First-principles data

Calculations on BaNi3Ga2 (space group C2/m, monoclinic) with DFT-r2SCAN yield an interband ε2 (3 eV) of 7.9 and an interband ε2 (5 eV) of 6.2.

Calculations on KAm(NH2)4 (space group C2/c, monoclinic) with DFT-r2SCAN yield a magnetisation of 0.43 T.